First-principles data

CuIn2AsTe2 in I-4m2 by r²SCAN+rVV10 => energy separation between the two highest valence bands 0.00 eV
In2IrNd in Cmcm by DFT (r2SCAN) => second-order elastic constant C11 145 GPa, second-order elastic constant C12 76.1 GPa, second-order elastic constant C13 96.9 GPa, second-order elastic constant C22 129 GPa, second-order elastic constant C23 71.0 GPa, second-order elastic constant C33 113 GPa